InGaZnO₄ in a low-density amorphous state at 5.53 g/cm³, Zn atom (bonded to 4 O; 3.34 Å from the defect) at an O vacancy holding one H (charge -1; as H on metal; the missing O was bonded to 1 In, 1 Ga and 1 Zn; nearest metals Zn at 1.8 Å, In at 2.4 Å, Ga at 2.8 Å, In at 2.9 Å and Zn at 3.0 Å); DFT (r2SCAN) (remark: such values missed their lab check; a learned potential made the glass; metals trap two of the electrons, and in HSE06 such forms are almost never as stable as charge +1; includes a lasting rearrangement of the glass); C_Q (e²qQ/h) of ⁶⁷Zn 27.5 MHz; EFG tensor asymmetry 0.86